Computed values

With a relaxation time of 10 fs in r2SCAN with spin-orbit coupling, we obtain for orthorhombic SrCaGe (Pnma) (temperature: 900, doping: 20) a peak power factor with electrons at 900 K for 10 fs of 36.3 μW/(cm K²) and a peak power factor with holes at 900 K for 10 fs of 29.3 μW/(cm K²).